Simulation summary

LaLu3Te4F4 (Imm2) | PBEsol (remark: without LO-TO splitting) | highest optical phonon frequency at Γ: 327 cm-1
AlMoV4 (P4/mmm) | HISS (remark: without LO-TO splitting) | highest optical phonon frequency at Γ: 354 cm-1
Al7Cu (Fm-3m) | rev-vdW-DF2 | density of states within about 0.2 eV of the Fermi energy: 0.293 states/eV per atom
AsB3P4Sb2 (R3m), on the lattice of Al2B3P4As | r²SCAN+D3(BJ) | density of states within about 0.2 eV of the Fermi energy: 0.197 states/eV per atom
In2AlNAs2 (P3m1) | r2SCAN | density of states within about 0.2 eV of the Fermi energy: 0.099 states/eV per atom
Hf2Te (I4/mmm) | LDA | atomic volume: 20.8 Å³ per atom
Pb3S2SnTe2 (P3m1), at 6 GPa | PBEsol (remark: without LO-TO splitting) | highest optical phonon frequency at Γ: 306 cm-1
HgNa2SeSiTe3 (Cm) | r2SCAN | isotropic shear modulus μ (Hill approximation): 8.56 GPa | VRH Young's modulus: 22.77 GPa | highest Γ-point phonon frequency of the simulation cell: 416.8 cm-1 | Poisson's ratio ν_H in the Hill approximation: 0.330 | polycrystalline longitudinal sound velocity: 2.620 km/s | speed of sound (shear waves, polycrystal): 1.319 km/s